mBEEF gives Ba6Zn2CdIn3 (space group Immm) a density of electronic states g(E) within roughly 0.4 eV on either side of the Fermi level of 0.756 states/eV per atom.
r2SCAN meta-GGA predicts that Rh2AlIn (space group P-3m1) has a density of electronic states g(E) within roughly 0.4 eV on either side of the Fermi level of 0.399 states/eV per atom.
GGA-PBEsol predicts that AgPb2As3 (space group Cc) has a density of electronic states g(E) within roughly 0.4 eV on either side of the Fermi level of 0.246 states/eV per atom.
r2SCAN meta-GGA gives BaPb3 (space group R-3m) (+2.25% uniaxial strain along [0001], other dimensions held) a density of electronic states g(E) within roughly 0.4 eV on either side of the Fermi level of 0.477 states/eV per atom and a σ (uniaxial, tension positive) of 1.341 GPa.
HSE06 hybrid DFT gives Os2Au5Si (space group Pbam) a density of electronic states g(E) within roughly 0.4 eV on either side of the Fermi level of 0.422 states/eV per atom.
r2SCAN meta-GGA predicts that Y2FeCoGe4 (space group P1) has a density of electronic states g(E) within roughly 0.4 eV on either side of the Fermi level of 0.513 states/eV per atom.
HSE06 hybrid DFT gives Hf2Nb3WN6 (space group Amm2) a density of electronic states g(E) within roughly 0.4 eV on either side of the Fermi level of 0.237 states/eV per atom.
GGA-PBEsol predicts that MnRh2Al4 (space group P4/mmm) (on the lattice of MnRh2Cd4) has a density of electronic states g(E) within roughly 0.4 eV on either side of the Fermi level of 0.544 states/eV per atom, a VRH shear modulus G of 33.37 GPa, a VRH-averaged elastic modulus E of 79.98 GPa, an elastic stiffness c11 of 103.8 GPa, an elastic stiffness c12 of -3.98 GPa and an elastic stiffness c13 of 32.55 GPa.
GGA-PBEsol gives HfZrTi2Ni4Si4 (space group Cm) (+1.6% uniaxial strain along [100]) a density of electronic states g(E) within roughly 0.4 eV on either side of the Fermi level of 0.701 states/eV per atom, an elastic strain energy of 0.618 meV atom⁻¹ and a σ (uniaxial, tension positive) of 1.215 GPa.
HSE06 hybrid DFT predicts that CeP5 (space group P21/m) has a density of electronic states g(E) within roughly 0.4 eV on either side of the Fermi level of 0.082 states/eV per atom, a spin polarization near EF of -13.52 % and a highest spin moment of any atom of 0.935 μ_B.
r2SCAN meta-GGA predicts that Y3Co3Sn (space group Cmcm) has a density of electronic states g(E) within roughly 0.4 eV on either side of the Fermi level of 0.855 states/eV per atom, a spin polarization near EF of -33.37 % and a highest spin moment of any atom of 1.417 μ_B.
r2SCAN meta-GGA gives TiPdGe (space group Pnma) a density of electronic states g(E) within roughly 0.4 eV on either side of the Fermi level of 0.414 states/eV per atom.
r2SCAN-L gives Ba3Ta2CrO9 (space group P-3m1) (-1% uniaxial strain along [0001]) a density of electronic states g(E) within roughly 0.4 eV on either side of the Fermi level of 0.145 states/eV per atom, a spin polarization near EF of -73.39 % and a highest spin moment of any atom of 2.365 μ_B.
r2SCAN meta-GGA predicts that KPb3 (space group R-3m) (remark: doubtful) has a density of electronic states g(E) within roughly 0.4 eV on either side of the Fermi level of 0.488 states/eV per atom.
HSE06 hybrid DFT predicts that U2RuGa8 (space group P4/mmm) (+2.4% uniaxial strain along [001], other dimensions held) (remark: not the ground state) has a density of electronic states g(E) within roughly 0.4 eV on either side of the Fermi level of 0.317 states/eV per atom and a spin polarization near EF of -4.17 %.
r2SCAN meta-GGA gives URe2 (space group Cmcm) a density of electronic states g(E) within roughly 0.4 eV on either side of the Fermi level of 1.476 states/eV per atom.
TM gives SbAs (space group Pmma) (Pmma order with 33% unlike pairs) (remark: doubtful) a density of electronic states g(E) within roughly 0.4 eV on either side of the Fermi level of 0.213 states/eV per atom.
rVV10 gives TaMnSe5 (space group P21/m) (no spin) a density of electronic states g(E) within roughly 0.4 eV on either side of the Fermi level of 0.547 states/eV per atom and an E − EFM (FM-initialized reference) of 415.9 meV per Mn atom.
DFT-LDA gives MnFeSn (space group Pnma) a density of electronic states g(E) within roughly 0.4 eV on either side of the Fermi level of 0.920 states/eV per atom, a spin polarization near EF of -35.76 % and a highest spin moment of any atom of 2.529 μ_B.
GGA-PBEsol gives TaNbW6 (space group Cmmm) (remark: doubtful: it relaxed to a cell whose proportions differ from the given one's by over 8%) a density of electronic states g(E) within roughly 0.4 eV on either side of the Fermi level of 0.402 states/eV per atom and an energy per atom referenced to the P4/mmm atomic arrangement of -0.032 meV atom⁻¹.
DFT-LDA gives Cu2CoGaSe4 (space group Fmm2) (spins up-up-down) a density of electronic states g(E) within roughly 0.4 eV on either side of the Fermi level of 0.595 states/eV per atom, a spin polarization near EF of -4.61 %, a highest spin moment of any atom of 1.460 μ_B and an E − E(parallel-spin start) of -16.29 meV per Co atom.
HSE06 hybrid DFT gives Sr6TaO8 (space group Fm-3m) (-2% biaxial strain in the (001) plane) a density of electronic states g(E) within roughly 0.4 eV on either side of the Fermi level of 0.254 states/eV per atom.
MS-PBEl gives Zr2MnIr2CuAl2 (space group Fmm2) (+2.25% biaxial strain in the (100) plane) a density of electronic states g(E) within roughly 0.4 eV on either side of the Fermi level of 0.359 states/eV per atom.
r2SCAN+SOC predicts that MoNbS4 (space group Pmmn) has a density of electronic states g(E) within roughly 0.4 eV on either side of the Fermi level of 0.479 states/eV per atom.